Calculations on Ge–O bond cleavage by aqueous F⁻ in Ge(OH)3-OSiH3 (a cluster model of SiGe oxide) (2 further explicit waters, etchant at 1 mol/L, associative path) with ωB97M-V/SMD//B3LYP-D4 (remark: this method missed its lab check) yield a relative electronic energy of the pre-reactive complex (separated reactants set to zero) of -69.5 kJ mol⁻¹, a ΔE‡_el (separated reactants → TS1, Ge-F bond formation) of -60.8 kJ mol⁻¹, an electronic energy of INT (adduct) relative to infinitely separated reactants of -86.8 kJ mol⁻¹, an electronic energy of TS2 (Ge-O bond cleavage) relative to the separated reactants of -27.8 kJ mol⁻¹ and a ΔE_el(separated reactants → product complex) of -72.5 kJ mol⁻¹.